Calculations on F₂ on clean W(110) (coverage 0.88 per nm², reacted: split into 2 × F (on W), 1 F-F bond opened) with vdW-DF2 yield a d_min(F_ads-W_surf) of 2.18 Å.